At the r2SCAN meta-GGA level, Pd7Te4 (P21212) shows a states at the Fermi level of 0.45 per eV per atom.

According to r2SCAN+U+rVV10, AgCu2PuCl8 (P-1) has a volume of 24.4 Å³ per atom.